Computed values

Compound; Case; Functional; Remark; Result
a-Si:H with C_H = 10 at.% (simulation cell: H12Si108); reaction Si-H + H2O → Si-OH + H2 of one molecule with one Si-H bond, at one 1.5 Å bond picked as typical, with the attacked Si bonded to 2 H and 2 Si, and the leaving H to 1 Si; r2SCAN+rVV10; "barely checked against measurements; a learned potential made the glass; probably about 0.2 eV too low, to judge by coupled cluster on molecules"; activation energy relative to the molecule's lowest-energy state next to the bond 1.32 eV
an isolated pair of neutral He and Cs atoms; lowest electronic state found, the interaction energy over the bare nuclei's repulsion; scalar-relativistic r2SCAN; not checked against measurements; "interatomic screening function at 1.4 Å separation 0.00841; interatomic screening function at 1.5 Å separation 0.00663; interatomic screening function at 1.6 Å separation 0.00519; interatomic screening function at 1.8 Å separation 0.00308; interatomic screening function at 2 Å separation 0.00179; interatomic screening function at 2.2 Å separation 0.00104"